Calculations on the reaction cyclo[C(CH)CHCHCHCH]* → cyclo[C(C)CHCHCHCH]* + H* on Ru(0001) with rev-vdW-DF2 (remark: this method missed its lab check) yield a forward activation barrier from the adsorbed reactant of 0.37 eV. With rev-vdW-DF2, we obtain for Al(CH3)I2* → AlI2* + CH3* on Al-terminated Al3Ti(110) (remark: this method missed its lab check) a forward activation barrier from the adsorbed reactant of 0.29 eV and an energy of the activated complex relative to the reactant in the gas phase of -1.72 eV.